DFT results

r²SCAN gives a substitutional Bi impurity at the Al site in Al₇GaN₈ (Cm, no. 8) (atomically ordered alloy, substitution at the 4b Wyckoff site, 4 neighbouring N atoms, average site–N distance 1.89 Å) a Bi site-projected magnetic moment inside the PAW augmentation sphere, defect charge -1 of 0.34 Bohr magnetons.